Computed values

## Li7TaO6 (lithium tantalum oxide) [R3], lithium-site tin (site 1 of 3), 1 in 14
r2SCAN results
length of lattice vector a: 5.878 Å
unit-cell parameter c: 14.44 Å
average distance from the impurity site to the 3 nearest atoms: 2.198 Å
relative variation of the volume per atom: 12.75 %